Crystal  Symmetry  System  Theory  Remark  Result
Re  P6_3/mmc  silicon diffusion via vacancies, substitutional on the Re site, paired with V_Re  RPBE on r2SCAN geometries  not checked against measurements  barrier to long-range 3D migration 1.46 eV; maximum saddle-point energy of the dopant-moving jumps, with the lowest dopant–vacancy pair as zero 0.88 eV; Eb(solute–vacancy), with Eb > 0 for attraction 0.30 eV
the aqueous reaction H3PO4 + Si(OH)2(OSiH3)(CH2SiH3) → Si(OH)2(CH2SiH3)(OP(O)(OH)2) + SiH3(OH)  -  undissociated molecules at 1 mol/L in pure water, no explicit solvent  r2SCAN-D4/SMD//B3LYP-D4  checked against only a few measurements  change in Gibbs energy on reaction at 25 °C 7.4 kJ/mol
nitrogen incorporated in place of oxygen in a low-density amorphous InGaZnO4 network (mass density 5.24 g/cm³)  -  O site, original bond lengths 1.82 Å (Ga), 1.90 Å (Zn), 2.11 Å (In)  HSE06 hybrid DFT  a learned potential made the glass; not checked against measurements, and a related check on crystals missed; one site in one model; includes a lasting rearrangement of the glass  (+/−) defect level above the top of the valence band 1.44 eV
reaction Si(CH3)3(N(C(CH3)(NCH3))(CH3))* → Si(CH3)2(N(C(CH3)(NCH3))(CH3))* + CH3* on Cu(111)  -  -  harmonic transition-state theory on optB88-vdW//rev-vdW-DF2  the same calculation in rev-vdW-DF2 missed its lab check on barriers  log10(kf/s⁻¹) at 200 °C -6.4; log10(kf/s⁻¹) at 300 °C -3.3; log10(kf/s⁻¹) at 400 °C -1.1; base-10 logarithm of the per-site reverse rate constant in s⁻¹ at 300 °C and unit coverages 0.0; base-10 logarithm of the reactive sticking coefficient at 300 °C -13.0
SiH2N(CH3)2_ads → SiHN(CH3)2_ads + H_ads on silicon-terminated NbSi2(10-12)  -  -  RPBE//rev-vdW-DF2  -  forward activation barrier from the adsorbed reactant 0.43 eV
bare Ru(0001)  -  reaction [C6H4N3]H* + Hf(NMe2)4 → [C6H4N3]Hf(NMe2)3* + HNMe2 (Hf(NMe2)4 = tetrakis(dimethylamido)hafnium) at a full inhibitor layer of benzotriazole (bound by benzotriazole → C6H5N3*; 1.9 per nm²), 1.57 nm² cell  r2SCAN+rVV10  -  QTAIM charge of the reacting H atom at the transition state 0.47 e; QTAIM charge of the reacting Hf atom at the transition state 2.47 e
gaseous Te2⁺  -  doublet, cation of: ditellurium  ωB97X-D3(BJ)  -  charge on each tellurium atom by Hirshfeld partitioning 0.50 e; lowest Hirshfeld spin population among the tellurium atoms 0.24; most positive spin population of an individual tellurium atom from Hirshfeld analysis 0.76
gaseous NiF(acac)  -  name: (acetylacetonato)fluoronickel  ωB97M-V//ωB97X-D3(BJ)  not checked against measurements; a ground state's spin is unsure; spin-contaminated  IE_ad 8.79 eV
isolated neutral N–Ru atom pair  -  lowest state found, impact parameter b = 0, vs. Ecm  scalar-relativistic CCSD(T)  not checked against measurements  minimum approach distance at an energy of 1 eV 1.247 Å; minimum approach distance at an energy of 3 eV 1.211 Å; minimum approach distance at an energy of 10 eV 1.122 Å; minimum approach distance at an energy of 30 eV 0.988 Å; minimum approach distance at an energy of 100 eV 0.805 Å; minimum approach distance at an energy of 300 eV 0.627 Å
Sr-doped polar orthorhombic HfO2 (Pca2₁) with Sr on 6.25% of cation sites and charge-compensating vacancies on 3.12% of O sites  -  Hf30Sr2O62 SQS (one configuration), (001) film, in-plane strain +2% biaxial, single domain, long axis labelled 1, polarization axis labelled 3 with its sense taken from the fluorite parent  r2SCAN meta-GGA  not checked against measurements  elastic tensor component C44 80 GPa; elastic tensor component C55 47 GPa; elastic tensor component C66 83 GPa
gas-phase dissociative electron attachment e⁻ + TaF4(NHtBu) → TaF3(NHtBu) + F⁻  -  -  PBE0-D3(BJ)//ωB97X-D3(BJ)  not checked against measurements  thermochemical threshold at 0 K 2.79 eV
amorphous Ga-Zn oxide (Ga:Zn = 5:1)  -  O atom (bonded to 2 Ga and 1 Zn; 2.82 Å from the defect) at an O vacancy (charge +2; the missing O was bonded to 1 Ga and 2 Zn; nearest metals Ga at 2.3 Å, Zn at 2.9 Å, Ga at 2.9 Å, Zn at 2.9 Å and Ga at 3.3 Å)  LAK on r2SCAN geometries  such values missed their lab check; a learned potential made the glass; the sign means little, as η is near 1  ¹⁷O quadrupolar coupling constant C_Q -4.15 MHz